Simulation summary

| Crystal | Space group | Case | Theory | Result |
|---|---|---|---|---|
| La₂AgCu₃As₄ | P4̄m2, tetragonal | neutral As vacancy (V(As)) (site 1 of 3), simulation box of 30 atoms | PBEsol | density of electronic states g(E) within roughly 0.4 eV on either side of the Fermi level 0.238 states/eV per atom |
| Co₃Ni₅ | Pmm2, orthorhombic | - | MGGAC | density of electronic states g(E) within roughly 0.4 eV on either side of the Fermi level 0.973 states/eV per atom; spin polarization near EF -72.71 %; maximum local spin moment 2.009 μ_B |
| Hf6C3O2 | C2/m | - | HSE06 | density of electronic states g(E) within roughly 0.4 eV on either side of the Fermi level 0.231 states/eV per atom |
| YAlC | Cmcm | Zn substituting for Al, 1 in 12 | PBEsol | density of electronic states g(E) within roughly 0.4 eV on either side of the Fermi level 0.144 states/eV per atom |